DFT results

At the r2SCAN+rVV10 level, orthorhombic La2Ni2In in Pbam shows an E_form of -0.4 eV/atom.

According to r2SCAN meta-GGA, monoclinic KSr2Si4O10F in P21/c has a mass density of 3.21 g/cm3, an E_compound − E_competing phases of -8 meV/atom and an E_coh of 6.08 eV/atom.